Formula; Case; Theory; Calculated minimum direct band gap [eV]
LiNbO3; (0001) film, about 9 Å thick; LDA; 4.013